Task: estimate the TASK result for a W vacancy near the amorphous HfO2/monolayer WS2 interface (3.1 Å into the monolayer WS2 from interface 2, at a site bonded to 6 S) (remark: one site in one model; one charge is only metastable; includes a wider rearrangement of the stack; not converged with the cell's size; a broken-symmetry spin state; the same calculation in HSE06 missed its lab check).
Answer: +4/+3 transition energy above the valence-band top of single-layer WS2 -0.45 eV